* rhombohedral Bi2Se3 [R-3m], Er on Bi's site, with the pure elements as reservoirs: HSE06 hybrid DFT (remark: the guest's 4f shell is frozen; not checked against measurements) formation energy with Fermi level in mid gap -4.20 eV, most stable charge with Fermi level in mid gap 0.00 e, formation energy with Fermi level at valence band top (charge 0) -4.20 eV